Computed values

formula, symmetry, case, theory, remark, result
Ca3ZnAl3Ge2, P-62m, -, AM05, -, density of states within about 0.2 eV of the Fermi energy 0.349 states/eV per atom
GaGeSb, R-3m, -, DFT-LDA, -, formation energy 0.0 eV per atom
ZrHfRu, I4mm, -, DFT (PBEsol), -, formation energy -0.4 eV per atom
Mg3Y6Al2In, Immm, -, PET-OMat-S (machine-learned potential), -, atomic volume 25 Å³/atom
LiTaOsSn, F-43m, -, DFT-LDA, -, hole conductivity effective mass (directional harmonic mean) 0.481 m_e
ZnIn2SnO6, R3, -, DFT (r2SCAN), -, minimum optical phonon frequency ω_min at the Γ point (imaginary modes negative) 113.3 cm^-1; mean high-frequency relative permittivity 4.367; directionally averaged long-wavelength refractive index 2.090
BaPdAlIn, R3m, -, PET-MAD-S 1.6 (machine-learned potential), -, Voigt–Reuss–Hill shear modulus 21.74 GPa; E_Hill 57.21 GPa; elastic stiffness constant C11 93.30 GPa; elastic stiffness constant C12 42.39 GPa; elastic stiffness constant C13 36.08 GPa; elastic stiffness constant C33 61.89 GPa
Mg2CdZnS4, P-42m, -, r²SCAN+D3(BJ)-ATM, -, calculated minimum direct energy gap 2.957 eV
Sc2Au2CuAg, I4/mmm, -, DFT-LDA, -, formation energy -0.6 eV per atom
LuInC3N6, R3c, -, r²SCAN+SOC, -, formation energy -0.5 eV per atom
CoCu2In2, P3m1, -, DFT (PBEsol), -, density 8.697 g/cm^3; nearest-neighbor distance averaged over all atoms 2.514 Å; cell parameter a 4.137 Å; c lattice constant 5.353 Å; mean first-shell distance ⟨R⟩ for the Cu site 2.652 Å
ZrMn2O6, P-31m, pressure: 7.5 GPa, DFT (r2SCAN), not the ground state, net magnetization 0.7 Bohr magnetons per atom